Simulation summary

| Compound | Case | Theory | Remark | Result |
|---|---|---|---|---|
| protonolysis reaction Ta(NH2)3F2(g) + NH3(g) → Ta(NH2)4F(g) + HF(g) | - | collision-limit rate theory on ωB97M-V//ωB97X-D3(BJ) | this method missed its lab check on rates; no saddle was found, and the real rate may be far lower | upper bound on log10(k∞/cm³ molecule⁻¹ s⁻¹) at 100 °C -25.0; upper bound on log10(k∞/cm³ molecule⁻¹ s⁻¹) at 200 °C -21.7; upper bound on log10(k∞/cm³ molecule⁻¹ s⁻¹) at 300 °C -19.5; upper bound on log10(k∞/cm³ molecule⁻¹ s⁻¹) at 400 °C -18.0 |
| gas-phase oxidative addition Ir(C2H4)(acac) + HI → IrH(C2H4)(acac)I | acac: acetylacetonate | collision theory for hard spheres 5 Å across | not checked against measurements; no saddle was found, and the real rate may be far lower; may be far slower at low pressure | upper bound on log10(k∞/cm³ molecule⁻¹ s⁻¹) at 100 °C -9.6; upper bound on log10(k∞/cm³ molecule⁻¹ s⁻¹) at 200 °C -9.6; upper bound on log10(k∞/cm³ molecule⁻¹ s⁻¹) at 300 °C -9.5; upper bound on log10(k∞/cm³ molecule⁻¹ s⁻¹) at 400 °C -9.5 |
| homogeneous gas reaction in which TaH(CH3O)4 and AlH3 swap ligands to yield TaH2(CH3O)3 and AlH2(CH3O) | - | collision-limit rate theory on ωB97M-V//ωB97X-D3(BJ) | not checked against measurements; no saddle was found, and the real rate may be far lower; the pair may be trapped as a complex | upper bound on log10(k∞/cm³ molecule⁻¹ s⁻¹) at 100 °C -9.6; upper bound on log10(k∞/cm³ molecule⁻¹ s⁻¹) at 200 °C -9.4; upper bound on log10(k∞/cm³ molecule⁻¹ s⁻¹) at 300 °C -9.3; upper bound on log10(k∞/cm³ molecule⁻¹ s⁻¹) at 400 °C -9.3 |
| the gas-phase ligand exchange Sc(Me-amd)Cp2 + AlCl3 → Sc(Me-amd)CpCl + AlCpCl2 | Me-amd: N,N'-dimethylacetamidinate | collision-limit rate theory on r2SCAN-D4//ωB97X-D3(BJ) | not checked against measurements; no saddle was found, and the real rate may be far lower; the pair may be trapped as a complex | upper bound on log10(k∞/cm³ molecule⁻¹ s⁻¹) at 100 °C -10.9; upper bound on log10(k∞/cm³ molecule⁻¹ s⁻¹) at 200 °C -10.3; upper bound on log10(k∞/cm³ molecule⁻¹ s⁻¹) at 300 °C -10.0; upper bound on log10(k∞/cm³ molecule⁻¹ s⁻¹) at 400 °C -9.8 |
| the gas-phase insertion Nb(CH3)3Cl2 + SiCl2 → Nb(SiCl3)(CH3)3Cl | - | collision-limit rate theory on CCSD(T)//ωB97X-D3(BJ) | the same calculation in ωB97M-V missed its lab check on rates; no saddle was found, and the real rate may be far lower; may be far slower at low pressure | upper bound on log10(k∞/cm³ molecule⁻¹ s⁻¹) at 100 °C -9.6; upper bound on log10(k∞/cm³ molecule⁻¹ s⁻¹) at 200 °C -9.5; upper bound on log10(k∞/cm³ molecule⁻¹ s⁻¹) at 300 °C -9.5; upper bound on log10(k∞/cm³ molecule⁻¹ s⁻¹) at 400 °C -9.5 |
| homogeneous gas reaction in which TaH2Cl3 and BH3 swap ligands to yield TaH3Cl2 and BH2Cl | - | collision-limit rate theory on ωB97M-V//ωB97X-D3(BJ) | not checked against measurements; no saddle was found, and the real rate may be far lower; the pair may be trapped as a complex | upper bound on log10(k∞/cm³ molecule⁻¹ s⁻¹) at 100 °C -14.7; upper bound on log10(k∞/cm³ molecule⁻¹ s⁻¹) at 200 °C -13.3; upper bound on log10(k∞/cm³ molecule⁻¹ s⁻¹) at 300 °C -12.3; upper bound on log10(k∞/cm³ molecule⁻¹ s⁻¹) at 400 °C -11.6 |
| homogeneous gas reaction in which Ti(CH3)3Br and Al(CH3)3 swap ligands to yield Ti(CH3)4 and Al(CH3)2Br | - | collision-limit rate theory on ωB97M-V//ωB97X-D3(BJ) | not checked against measurements; no saddle was found, and the real rate may be far lower | upper bound on log10(k∞/cm³ molecule⁻¹ s⁻¹) at 100 °C -13.7; upper bound on log10(k∞/cm³ molecule⁻¹ s⁻¹) at 200 °C -12.8; upper bound on log10(k∞/cm³ molecule⁻¹ s⁻¹) at 300 °C -12.1; upper bound on log10(k∞/cm³ molecule⁻¹ s⁻¹) at 400 °C -11.7 |
| gas-phase oxidative addition Rh(MeCp) + SiH4 → RhH(MeCp)(SiH3) | - | collision theory for hard spheres 5 Å across | not checked against measurements; no saddle was found, and the real rate may be far lower; one step's saddle wasn't found in DFT; needs a change of spin, so may be far slower; may be far slower at low pressure | log10 k (upper bound, k in cm³ molecule⁻¹ s⁻¹, singlet path, high-pressure limit, 100 °C) -9.4; log10 k (upper bound, k in cm³ molecule⁻¹ s⁻¹, singlet path, high-pressure limit, 200 °C) -9.3; log10 k (upper bound, k in cm³ molecule⁻¹ s⁻¹, singlet path, high-pressure limit, 300 °C) -9.3; log10 k (upper bound, k in cm³ molecule⁻¹ s⁻¹, singlet path, high-pressure limit, 400 °C) -9.2 |